| compound | symmetry | case | theory | remark | result |
|---|---|---|---|---|---|
| the D022 Al3Ti(112) / 7.3 O atoms per nm² / D022 Al3Ti(112) junction | - | listed from the bottom up, close-packed rows parallel, the two leads aligned | r2SCAN meta-GGA | an idealized interface; a lower structure may exist | closest O-Al approach 1.79 Å; closest O-Ti approach 1.96 Å |
| TiAl | P4/mmm | O trapped at a vacancy of Al, O next to 1 Al and 4 Ti, one Ti atom moved from its own site to a site of Al | r2SCAN meta-GGA | run without spin, though r2SCAN would give the crystal moments | d_min(O-Al) 1.91 Å; d_min(O-Ti) 2.04 Å; d(O–nearest occupied ideal Al site) 1.89 Å; separation between the oxygen atom and the closest vacant titanium lattice site 1.9 Å |
| O interstitial at the asymmetric Σ75 (3 -4 0)/(2 -11 10) GB (θ = 52.2°) in CsCl-structured RuAl | - | MLIP stability rank 2/127 (rank 1 most stable), solute coverage 0.75 atoms/nm² | r2SCAN meta-GGA | it moved off that site as it relaxed | closest O-Al approach 1.78 Å; q_Bader(O solute) -1.50 e; Voronoi volume of the O solute 11.8 Å³ |
| Ni2Al3 | P-3m1 | O migration by the interstitial mechanism, at the highest saddle for diffusion within the (001) plane, O next to 2 Al and 1 Ni | r2SCAN meta-GGA | - | d_min(O-Al) 1.75 Å; d_min(O-Ni) 1.93 Å; shortest distance from O to any Al site of the undistorted host lattice 1.55 Å; oxygen hopping distance 1.19 Å |